{"formula": "titanium nitride", "sg": "P63/mmc", "xc": "LDA", "density [g/cm³]": 5.645, "mean distance to the nearest neighbour [Å]": 2.090, "lattice constant a [Å]": 2.890, "lattice constant c [Å]": 5.031, "mean distance from the Ti site to its 6 nearest neighbours [Å]": 2.090, "measured": "TiN (face-centred cubic, Fm-3m): density 5.4 g/cm³ (298 K)"}
{"formula": "Sr2HfTiO6", "sg": "Amm2", "case": "+3% biaxial strain in the (001) plane", "xc": "r²SCAN", "volume [Å³/atom]": 14}
{"formula": "cubic perovskite strontium titanate", "case": "at 4.5 GPa", "xc": "r²SCAN", "bulk modulus [GPa]": 209, "measured": "SrTiO3 (Pm-3m) at ambient pressure: bulk modulus 179 GPa"}
{"formula": "SiWO5", "sg": "I4mm", "xc": "MACE-MPA-0 (machine-learned potential)", "volume [Å³/atom]": 15}